First-principles data

boron replacing silicon at site 4 (surrounded by 1 Ti and 4 Si) in atomic plane 2 of sample 15 of an amorphous Ti0.50Si0.50 contact on silicon by a tunnelling model on r²SCAN (VASP, relaxed) → log10 of the contact resistivity in Ω cm² -9.20
S for Si in plane 2 (site 4, with 4 Si as neighbours) at a contact of amorphous Ti0.33Si0.67 on Si, sample 4 by r²SCAN (VASP, relaxed, force limit: 0.01) → segregation energy from the bulk -1.47 eV, shift of the electron barrier -0.604 eV, volume added by the dopant -1.93 Å³
P diffusion along the Si⁰–Si³⁺–NH pathway (NH in place of O) at the Si(110)/SiO2 interface (model A, entry 43, Si–Si bond length 2.37 Å, Si–O–Si bond angle 145°) under +1.5% strain by r²SCAN (CP2K, relaxed, test path: True) → energy change in the hop 1.09 eV, migration barrier 2.78 eV
O/W(110) (4 L O2 at 200 K) by the mean of r²SCAN and BEEF-vdW → adsorption energy of the last O atoms -3.76 eV, mean O adsorption energy -3.95 eV
a (11-21) grain boundary in Ru with S for its tight atom by LDA (CP2K, unrelaxed, minimal basis) → specific resistance 0.486 fΩ m²
Sb_Ge at the a-Ti0.50Ge0.50/Ge contact (plane 4, site 1, 4 Ge neighbours, sample 1) by HSE06 + SOC → segregation energy from the bulk -0.436 eV, shift of the electron barrier -0.628 eV
Si⁰–Si²⁺–O hop of oxygen in model A of the interface between (001) silicon and SiO2 (entry path 10, Si–Si bond length 2.37 Å, Si–O–Si bond angle 138°) by PET-MAD (a learned potential) → energy change in the hop 5.32 eV, migration barrier 5.32 eV
a Σ9(221) grain boundary in Cu with C in hole 1 and C in hole 3 and O for its roomy atom, in a 3-fold cell by PET-MAD (a learned potential) → segregation energy per defect -0.671 eV, boundary energy 0.315 J/m², excess volume 0.593 Å
Se for Si in plane 5 (site 8, with 4 Si as neighbours) at a contact of amorphous Ti0.50Si0.50 on Si, wide sample 1 by a tunnelling model on r²SCAN (VASP, relaxed) → log10 of the contact resistivity in Ω cm² -9.49
beryllium diffusion via Si⁰–Si²⁺–O at the +8.0% strained Si(001)/SiO2 interface (model A, entry 20, d(Si–Si) = 2.36 Å, ∠Si–O–Si = 139°) for charge q = +1 by HSE06 (VASP, on a learned potential's structure, mesh: 2) → energy change in the hop -1.03 eV, migration barrier 1.58 eV
O* on strained Ir(111) (ε = +4%) by PET-MAD (a learned potential) → O adsorption energy at 1/4 ML -3.12 eV, O adsorption energy from 1/4 to 1/2 ML -2.42 eV, O adsorption energy from 1/2 to 1 ML -1.61 eV, upright O vibration at 1/4 ML 393 cm⁻¹
Σ3(112) GB in Mo with interstitial C at site 2 in a 3× supercell by r2SCAN meta-GGA → segregation energy per defect -1.58 eV, boundary energy -0.0128 J/m², excess volume 0.233 Å
H hop via O–Si⁴⁺–O in a-SiO2 (model A, site 40, θ(Si–O–Si) = 128°, 128°, q = +1) by PET-MAD (a learned potential) → formation energy relative to the atom in crystalline Si and a host with the same charge -0.83 eV, energy change in the hop 0.564 eV
a Σ11(113) grain boundary in Rh with N in hole 1, in a 2-fold cell by r2SCAN meta-GGA → segregation energy per defect -0.427 eV, boundary energy 0.217 J/m², excess volume 0.336 Å, specific resistance 0.2901 fΩ m²
O/Pt(1 ML)/Os/Au(111) by PET-MAD (a learned potential) → O adsorption energy at 1/4 ML -2.58 eV, O adsorption energy from 1/4 to 1/2 ML -1.76 eV, O adsorption energy from 1/2 to 1 ML -0.916 eV, upright O vibration at 1/4 ML 357 cm⁻¹
Σ13(510) grain boundary in copper with sulfur segregated to interstitial site 1 by LDA (SIESTA, on a learned potential's structure, single-ζ) → specific resistance 0.4663 fΩ m²
Al_Si at the a-Ni0.50Si0.50/Si contact (plane 2, site 3, 4 Si neighbours, sample 4) by HSE06 + SOC → segregation energy from the bulk -0.37 eV, shift of the electron barrier 0.269 eV
In_Si at the a-Ti0.50Si0.50/Si contact (plane 2, site 1, 4 Si neighbours, sample 12) by a tunnelling model on r²SCAN (VASP, relaxed) → log10 of the contact resistivity in Ω cm² -8.90
B_Si at the a-Hf0.50Si0.50/Si contact (plane 2, site 2, 4 Si neighbours, sample 1) by r²SCAN (VASP, relaxed, spin orbit: False) → segregation energy from the bulk -0.532 eV, shift of the electron barrier 0.355 eV, volume added by the dopant -10.4 Å³
O2 on Os(0001) at an oxygen coverage of 3/4 ML by BEEF-vdW (Quantum ESPRESSO) (remark: may be unconverged) → work function before O2 arrives 6.36 eV
Σ = 7 (0001) twist boundary in Ru by LDA (SIESTA, unrelaxed, minimal basis) → specific resistance 0.4471 fΩ m²
O* on strained Pd(111) (ε = +3.5%) by PET-MAD (a learned potential) → O adsorption energy at 1/4 ML -2.42 eV, O adsorption energy from 1/4 to 1/2 ML -1.85 eV, O adsorption energy from 1/2 to 1 ML -0.592 eV, upright O vibration at 1/4 ML 420 cm⁻¹
substitutional Sb on Si site 3 of plane 5, with 4 Si nearest neighbors, in wide sample 3 of an amorphous Ti0.50Si0.50 contact to Si by a tunnelling model on r²SCAN (VASP, relaxed) → log10 of the contact resistivity in Ω cm² -9.49
Σ3(111) boundary in molybdenum containing an interstitial sulfur impurity at site 2 by PET-MAD (a learned potential) → segregation energy per defect -1.88 eV, boundary energy 0.0479 J/m², excess volume 0.719 Å